Compound & Case & Functional & Zero-point energy [eV] \\
\hline
gaseous Sn(SiH3)4⁺ & doublet, cation of: tetrakis(silyl)tin & ωB97X-D3(BJ) & 2.735 \\
gaseous ClF2⁺ & singlet, cation of: chlorine difluoride & ωB97X-D3(BJ) & 0.137 \\